DFT results

## BaNdInO4 (P21/c), (10-1) surface, ending in O over O and BaInO, from the bulk band edges
r2SCAN results
remark: 4f levels left out
electron affinity: 2.15 eV

## TeSe<sub>2</sub> (No. 166), Cu<sub>i</sub>
HSE06 results
remark: further charges may be stable
transition level above valence band (+1/0): 0.41 eV
transition level below conduction band (+1/0): 0.00 eV

## GaAgTeSe (No. 9), F<sub>Se</sub>
HSE06 results
transition level above valence band (+1/-1): 0.91 eV
transition level below conduction band (+1/-1): 0.38 eV

## Ag₂GaAlO₄ (P3̄m1), Dy-for-Ag substitution, at the chemical potentials of the host's decomposition phases
r²SCAN with HSE06 band edges results
remark: further charges may be stable
formation energy with Fermi level in mid gap: 5.08 eV

## NbTaO<sub>4</sub> (No. 12)
r2SCAN results
formation energy: -2.82 eV per atom

## MgGa2GeN4 (I-42m), (001) surface, ending in half a plane of Ga over 2 N, from the bulk band edges
r2SCAN results
electron affinity: 2.47 eV

## YOF (No. 62), Ni<sub>Y</sub>
r²SCAN with HSE06 band edges results
transition level above valence band (+1/0): 0.68 eV
transition level below conduction band (+1/0): 5.97 eV
transition level above valence band (0/-1): 2.50 eV
transition level below conduction band (0/-1): 4.16 eV
transition level above valence band (-1/-2): 4.47 eV
transition level below conduction band (-1/-2): 2.18 eV

## BaBi2B4O10 (P21/c), B vacancy, site 4e at 0.2 0.13 0.66
r²SCAN with HSE06 band edges results
remark: further charges may be stable
transition level above valence band (-1/-3): 2.15 eV
transition level below conduction band (-1/-3): 2.55 eV

## BiSm<sub>2</sub>O<sub>2</sub> (001) (No. 139), outermost layer Bi, subsurface Sm
r2SCAN results
work function: 4.97 eV

## Ba3Ge2B6O16 (P-1), (011) surface, ending in half a plane of Ba over B
r2SCAN results
surface energy: 0.67 J/m²

## monoclinic As<sub>2</sub>Te<sub>3</sub> (100), outermost layer Te, subsurface As
r²SCAN+rVV10 results
surface energy: 0.21 J/m²

## MgSr<sub>2</sub>BaSi<sub>2</sub>O<sub>8</sub> (No. 164), K<sub>Ba</sub>
r²SCAN with HSE06 band edges results
remark: further charges may be stable
emission width at 300 K (electron capture at charge 0): 0.81 eV